formula & space group & system & method & remark & result \\
\hline
non-crystalline Co20Si80 & - & quenched from the melt & DFT-PBEsol & not fully relaxed; a learned potential made the glass & shortest Co–Co nearest-neighbor distance 2.46 angstrom; minimum Co–Si pair distance r_min 2.17 angstrom; shortest Si–Si nearest-neighbor distance 2.27 angstrom \\
CoSi2 & Fm-3m, no. 225 & randomly distributed Si vacancies, defect-to-lattice-site ratio 12.1:100, corresponding to 18% of the silicon positions & DFT-PBEsol & the lattice partly rebuilt itself on relaxing; a cell changed shape, which a film might not allow; not fully relaxed & minimum Co–Co nearest-neighbor distance 2.39 angstrom; smallest separation between any cobalt atom and its nearest silicon neighbour 2.10 angstrom; minimum Si–Si nearest-neighbor distance 2.35 angstrom \\